Calculated properties

SrPd2Pt2Ag [Imm2]; GAM; volume: 19.9 Å³/atom
monoclinic Sn2As2Te5 [Cm, monoclinic]; hybrid DFT (HSE06); volume: 31.6 Å³/atom